formula & symmetry & functional & density of states within about 0.4 eV of the Fermi energy [states/eV per atom] & largest atomic spin magnetic moment [μB] & max. abs. orbital moment on a single atom [μB] \\
\hline
titanium tribromide (TiBr3) & R-3, no. 148 & PBEsol+SOC & 0.802 & 0.863 & 0.030 \\